Calculated properties

hybrid DFT (HSE06) run on orthorhombic SrLaGaO4 in Cmcm, #63 finished: calculated minimum direct energy gap = 4.87 eV, calculated Eg^SOC = 4.83 eV
hybrid DFT (HSE06) run on Li3Fe3O8 in C2/m finished: calculated minimum direct energy gap = 2.04 eV